Calculated properties

low-density a-InGaZnO4 (ρ = 5.24 g/cm³), O atom (bonded to 1 Ga and 2 Zn; 3.40 Å from the defect) at interstitial H (charge -1; as H on metal; nearest metals Zn at 1.7 Å, Zn at 1.8 Å, Ga at 3.3 Å, In at 3.5 Å and In at 3.6 Å) | LAK on r²SCAN geometries (remark: such values missed their lab check; a learned potential made the glass; usually not the lowest form at this charge; includes a lasting rearrangement of the glass) | ¹⁷O quadrupole coupling C_Q (eQV_zz/h): 3.93 MHz